Formula & Space group & Theory & Remark & Result \\
\hline
ScPt5As & P4/mmm & OFR2 & - & density of states within about 0.2 eV of the Fermi level 0.211 states/eV per atom \\
Ta5Nb4 & Fmmm & hybrid DFT (HSE06) & - & density of states within about 0.2 eV of the Fermi level 1.033 states/eV per atom \\
Nb2GeAs3 & P-4m2 & DFT (LDA) & - & density of states within about 0.2 eV of the Fermi level 0.278 states/eV per atom \\
BaMgAgGa & R3m & hybrid DFT (HSE06) & - & density of states within about 0.2 eV of the Fermi level 0.501 states/eV per atom; mean Fermi velocity 4.276 10⁵ m/s \\
Fe2VCSn & P4/mmm & WC & not the ground state & density of states within about 0.2 eV of the Fermi level 0.932 states/eV per atom; spin polarisation near the Fermi level -28.79 %; largest spin moment on one atom 1.770 μB \\
ScBiS2 & C2/c & r²SCAN+SOC & - & density of states within about 0.2 eV of the Fermi level 0.146 states/eV per atom \\
RuCoPtPd & Pmmm & DFT-PBEsol & - & density of states within about 0.2 eV of the Fermi level 1.531 states/eV per atom; mean Fermi velocity 3.027 10⁵ m/s; spin polarisation near the Fermi level -9.37 %; largest spin moment on one atom 1.574 μB; orbital moment of the most magnetic element 0.040 μB \\
Co3Pt5 & Pmm2 & DFT-PBEsol & - & density of states within about 0.2 eV of the Fermi level 1.110 states/eV per atom; spin polarisation near the Fermi level -40.05 %; largest spin moment on one atom 1.958 μB \\